Calculated properties

LDA gives SrTiO₃ in its perovskite form ((001) thin film with in-plane lattice fixed to that of SrRuO₃, P1 symmetry, pseudocubic notation with a ≤ b) (remark: the same calculation in r2SCAN+rVV10 missed its lab check; functionals disagree on how polar it is; the cell is polar, so this may be a frozen ferroelectric's response; its symmetry isn't settled; r2SCAN+rVV10 missed a lab check of how strain shifts anatase's soft mode; omits the quantum motion that keeps real SrTiO3 non-polar) an a-axis soft-mode frequency of 18 cm-1, an ω_soft (E ∥ b) of 18 cm-1, a soft-mode frequency along the c axis of 72 cm-1, a proportion of the ionic dielectric response along a arising from the soft phonon of 0.21, a soft-mode fraction of the ionic dielectric constant along b of 0.23 and a soft-mode fraction of the ionic dielectric constant along c of 0.54.
LAK on r²SCAN geometries predicts that a Ga atom (bonded to 4 O; 3.95 Å from the defect) at interstitial H (charge +1; as a hydroxyl; nearest metals Zn at 2.4 Å, Ga at 2.5 Å, Ga at 2.5 Å, In at 2.6 Å and In at 3.0 Å) in low-density amorphous InGaZnO₄ (5.53 g/cm³) (remark: such values missed their lab check; a learned potential made the glass) has a quadrupole interaction constant C_Q of the ⁷¹Ga nucleus of -18.4 MHz.
ωB97M-V//ωB97X-D3(BJ) gives gaseous HfH3⁻ (singlet, anion of: hafnium trihydride) (remark: a ground state's spin is unsure) a singlet–triplet electronic energy gap (ET − ES) of 0.06 eV.
scalar-relativistic r²SCAN gives a pair of neutral Co and Ni atoms in vacuum (vs. Ecm, classical scattering on the repulsive part of V(r), lowest state found) (remark: not checked against measurements) a momentum-transport cross section for collisions at 100 eV of 3.14 Å², a momentum-transport cross section for collisions at 300 eV of 1.97 Å², a momentum-transport cross section for collisions at 1000 eV of 1.06 Å² and a momentum-transport cross section for collisions at 3000 eV of 0.565 Å².